{"compound": "Mn6AlSi", "space_group": "P4/mmm, no. 123", "method": "DFT (PBEsol)", "mean spin polarisation of a current that phonons alone scatter [%]": 39, "largest spin polarisation along any direction of a current that phonons alone scatter [%]": 81, "size of the mean spin polarisation of a current that phonons alone scatter [%]": 39, "phonon-limited resistivity at 300 K along the best direction [μΩ cm]": 25.05}
{"compound": "Fe3Co4", "space_group": "P4/mmm, no. 123", "method": "DFT (PBEsol)", "mean spin polarisation of a current that phonons alone scatter [%]": 98, "largest spin polarisation along any direction of a current that phonons alone scatter [%]": 99, "size of the mean spin polarisation of a current that phonons alone scatter [%]": 98, "phonon-limited resistivity at 300 K along the best direction [μΩ cm]": 2.75}
{"compound": "Cr23C6-type Fe23B6", "space_group": "Fm-3m, no. 225", "method": "DFT (PBEsol)", "mean spin polarisation of a current that phonons alone scatter [%]": 61, "largest spin polarisation along any direction of a current that phonons alone scatter [%]": 61, "size of the mean spin polarisation of a current that phonons alone scatter [%]": 61, "phonon-limited resistivity at 300 K along the best direction [μΩ cm]": 105.29}
{"compound": "Mn3Co8Si5", "space_group": "Pm-3m, no. 221", "method": "DFT (PBEsol)", "mean spin polarisation of a current that phonons alone scatter [%]": 100, "largest spin polarisation along any direction of a current that phonons alone scatter [%]": 100, "size of the mean spin polarisation of a current that phonons alone scatter [%]": 100, "phonon-limited resistivity at 300 K along the best direction [μΩ cm]": 16.73}
{"compound": "Fe11Co5", "space_group": "P4/mmm, no. 123", "method": "DFT (PBEsol)", "mean spin polarisation of a current that phonons alone scatter [%]": 84, "largest spin polarisation along any direction of a current that phonons alone scatter [%]": 85, "size of the mean spin polarisation of a current that phonons alone scatter [%]": 84, "phonon-limited resistivity at 300 K along the best direction [μΩ cm]": 3.57}
{"compound": "FeNi2Pt", "space_group": "P42/mmc", "method": "DFT (PBEsol)", "mean spin polarisation of a current that phonons alone scatter [%]": 90, "largest spin polarisation along any direction of a current that phonons alone scatter [%]": 92, "size of the mean spin polarisation of a current that phonons alone scatter [%]": 90, "phonon-limited resistivity at 300 K along the best direction [μΩ cm]": 4.19}
{"compound": "Mn3Co4Ge", "space_group": "I4/mmm, no. 139", "method": "DFT (PBEsol)", "mean spin polarisation of a current that phonons alone scatter [%]": 100, "largest spin polarisation along any direction of a current that phonons alone scatter [%]": 100, "size of the mean spin polarisation of a current that phonons alone scatter [%]": 100, "phonon-limited resistivity at 300 K along the best direction [μΩ cm]": 40.81}